DFT results

Compound & Symmetry & Functional & Lattice constant a [Å] & Lattice constant c [Å] \\
\hline
InGaSe2 & R3m, rhombohedral & r²SCAN+D3(BJ) & 3.885 & 49.46 \\